Calculated properties

DFT-r2SCAN run on wz-AlN:Mg,Zr with 8.33% Mg and 8.33% Zr as percentages of all cation sites, (0001) film, in-plane biaxial strain -3%, a single quasi-random Al40Mg4Zr4N48 configuration, best (lowest) unconstrained path found for reversing P in 48 f.u. (remark: not checked against measurements) finished: switching barrier = 86.5 meV per formula unit
HSE06 on r2SCAN+rVV10 geometries run on HfO2:La (Pca2₁, 6.25% cation-site substitution, 1.56% of O sites vacant for charge balance), (001) thin film, in-plane biaxial strain 0%, one Hf30La2O63 quasirandom supercell, homogeneous ferroelectric switching with the path passing through the tetragonal polymorph (remark: not checked against measurements; the tetragonal structure is distorted) finished: switching barrier = 63.3 meV per formula unit
DFT-r2SCAN run on wurtzite GaN with Ca on 8.33% of the cation sites and Si on 8.33% of the cation sites, (0001) film at -2% biaxial strain, one quasi-random Ga40Ca4Si4N48 cell, lowest unconstrained path found for polarization reversal in 48 formula units (remark: not checked against measurements) finished: switching barrier = 100.2 meV per formula unit
HSE06 on r2SCAN+rVV10 geometries run on wurtzite BeO with Zn on 33.3% of the cation sites, stress-free, one quasi-random Be32Zn16O48 cell, lowest unconstrained path found for polarization reversal in 48 formula units (remark: not checked against measurements) finished: switching barrier = 32.5 meV per formula unit
DFT (LDA) run on wz-AlN:Mg,Hf with 16.7% Mg and 16.7% Hf as percentages of all cation sites, (0001) film, in-plane biaxial strain +3%, a single quasi-random Al32Mg8Hf8N48 configuration, best (lowest) unconstrained path found for reversing P in 48 f.u. (remark: not checked against measurements) finished: switching barrier = 41.7 meV per formula unit
DFT-r2SCAN run on ZrO2 (polar orthorhombic, No. 29) doped with Sr and Nb on 3.12% and 6.25% of the cation sites respectively, cell relaxed to zero stress, single Zr29Nb2SrO64 SQS, lowest-energy polarization inversion path found with no imposed uniformity, 32 f.u. (remark: not checked against measurements) finished: switching barrier = 26.6 meV per formula unit
DFT-PBEsol run on wz-AlN:Ga,Y with 12.5% Ga and 12.5% Y as percentages of all cation sites, 0 GPa, one Al36Ga6Y6N48 quasirandom supercell, spatially uniform +P to −P switching through P6_3/mmc (remark: not checked against measurements) finished: switching barrier = 203.5 meV per formula unit, energy of the reversed state relative to the start, with the dopants left in place = -1.8 meV per formula unit
r2SCAN+rVV10 run on Gd-doped wurtzite GaN with Gd on 33.3% of cation sites, (0001) film, in-plane biaxial strain -1%, a single quasi-random Ga32Gd16N48 configuration, best (lowest) unconstrained path found for reversing P in 48 f.u. (remark: not checked against measurements; may be too low) finished: switching barrier = 50.7 meV per formula unit
DFT-PBEsol run on HfO2 (polar orthorhombic, No. 29) doped with Y and Ta on 6.25% and 6.25% of the cation sites respectively, (001)-oriented film at +2% epitaxial strain, biaxial, one Hf28Y2Ta2O64 special quasirandom structure, uniform switching through the Pbcm phase, oxygen ions passing through the cation planes (remark: not checked against measurements) finished: switching barrier = 167.5 meV per formula unit, energy of the reversed state relative to the start, with the dopants left in place = 0.1 meV per formula unit, spontaneous polarization (half the charge switched along c) = 70.7 μC/cm²
DFT-r2SCAN run on Y-doped wurtzite AlN with Y on 33.3% of cation sites, (0001) film, 0% biaxial strain, Al32Y16N48 SQS cell, homogeneous polarization switching via the h-BN-like structure (remark: not checked against measurements) finished: switching barrier = 333.4 meV per formula unit, energy of the reversed state relative to the start, with the dopants left in place = 1.3 meV per formula unit
r2SCAN+rVV10 run on Hf0.75Zr0.25O2:La (Pca2₁, 6.25% cation-site substitution, 1.56% of O sites vacant for charge balance), cell relaxed to zero stress, single Hf23Zr7La2O63 SQS, lowest-energy polarization inversion path found with no imposed uniformity, 32 f.u. (remark: not checked against measurements) finished: switching barrier = 41.2 meV per formula unit
r2SCAN+rVV10 run on polar orthorhombic (Pca21) Hf0.75Zr0.25O2 with La on 12.5% of the cation sites and compensating vacancies on 3.12% of the O sites, stress-free, one quasi-random Hf21Zr7La4O62 cell, uniform polarization reversal with oxygen crossing the cation planes, through Pbcm (remark: not checked against measurements; includes an atom's hop to another site) finished: switching barrier = 162.7 meV per formula unit, energy of the reversed state relative to the start, with the dopants left in place = 29.1 meV per formula unit, spontaneous polarization (half the charge switched along c) = 68.3 μC/cm²
DFT-PBEsol run on wurtzite BeO with Mg on 25% of the cation sites, stress-free, one quasi-random Be36Mg12O48 cell, lowest unconstrained path found for polarization reversal in 48 formula units (remark: not checked against measurements) finished: switching barrier = 40.8 meV per formula unit